First-principles data

[r2SCAN+rVV10] (benzene)(1,3-cyclohexadiene)ruthenium adsorbed on α-cristobalite SiO2(101) with 2.4 OSiMe3 and 2.4 OH per nm², undissociated, 0.61 molecules/nm² (remark: one of several forms of this termination): deformation energy of the surface = 0.02 eV, deformation energy of the adsorbate = 0.01 eV, interaction energy of the deformed adsorbate and surface = -0.55 eV, nonlocal dispersion term of the adsorption energy = -0.39 eV
[r2SCAN+rVV10] SeEt2 adsorbed on hydroxylated α-Al2O3(0001), with 15.3 bridging OH per nm², undissociated, 0.73 molecules/nm²: deformation energy of the surface = 0.04 eV, deformation energy of the adsorbate = 0.04 eV, interaction energy of the deformed adsorbate and surface = -0.78 eV, nonlocal dispersion term of the adsorption energy = -0.37 eV
[r2SCAN+rVV10] SiMe3(NMe2) adsorbed on Si(111), with one Cl on each top Si atom, undissociated, 0.87 molecules/nm²: deformation energy of the surface = 0.00 eV, deformation energy of the adsorbate = 0.00 eV, interaction energy of the deformed adsorbate and surface = -0.45 eV, nonlocal dispersion term of the adsorption energy = -0.31 eV
[r2SCAN+rVV10] MeCHO adsorbed on hydroxylated monoclinic HfO2(-111), with 2.3 terminal OH and 2.3 bridging OH per nm², undissociated, 0.76 molecules/nm² (remark: a bond of the surface opens): deformation energy of the surface = 1.52 eV, deformation energy of the adsorbate = 1.72 eV, interaction energy of the deformed adsorbate and surface = -4.70 eV, nonlocal dispersion term of the adsorption energy = -0.31 eV
[r2SCAN+rVV10] NH/TiN(100), clean surface, undissociated, 0.86 molecules/nm² (remark: the program warned about an electronic state; a bond of the surface opens): deformation energy of the surface = 1.69 eV, deformation energy of the adsorbate = 0.02 eV, interaction energy of the deformed adsorbate and surface = -5.68 eV, nonlocal dispersion term of the adsorption energy = -0.06 eV, zero-point energy change on adsorption = 0.15 eV, highest harmonic wavenumber of the adsorbate = 3574 cm-1
[r2SCAN+rVV10] MoCl5 on the (0001) face of β-Si3N4 with surface densities of 6.0 nm⁻² F and 6.0 nm⁻² NH, undissociated, 0.67 molecules/nm²: deformation energy of the surface = 0.03 eV, deformation energy of the adsorbate = 0.14 eV, interaction energy of the deformed adsorbate and surface = -0.82 eV, nonlocal dispersion term of the adsorption energy = -0.45 eV, zero-point energy change on adsorption = 0.02 eV, highest harmonic wavenumber of the adsorbate = 457 cm-1
[r2SCAN+rVV10] COS adsorbed on bare Ru(0001), coverage 0.99 per nm², intact (remark: at best metastable, as a reacted form is lower in r2SCAN+rVV10): deformation energy of the surface = 0.06 eV, deformation energy of the adsorbate = 0.03 eV, interaction energy of the deformed adsorbate and surface = -0.87 eV, nonlocal dispersion term of the adsorption energy = -0.29 eV, zero-point energy change on adsorption = 0.00 eV, highest harmonic wavenumber of the adsorbate = 2058 cm-1
[r2SCAN+rVV10] GaMe3 adsorbed on bare rutile TiO2(110), undissociated, 0.87 molecules/nm² (remark: at best metastable, as a reacted form is lower in r2SCAN+rVV10): deformation energy of the surface = 0.26 eV, deformation energy of the adsorbate = 0.48 eV, interaction energy of the deformed adsorbate and surface = -1.63 eV, nonlocal dispersion term of the adsorption energy = -0.51 eV
[r2SCAN+rVV10] acetylacetone (enol) adsorbed on bare Cu(100), coverage 0.99 per nm², intact: deformation energy of the surface = 0.15 eV, deformation energy of the adsorbate = 1.42 eV, interaction energy of the deformed adsorbate and surface = -2.51 eV, nonlocal dispersion term of the adsorption energy = -0.62 eV